First-principles data

Q: What does HSE06+BSE give for BiYO3 (P-3m1, no. 164)?
A: The index of refraction at 589 nm (excitons included) is 2.552.

Task: estimate the G0W0+BSE result for ZnCa2O3 (P-3m1, no. 164).
Answer: index of refraction at 589 nm (excitons included) 2.034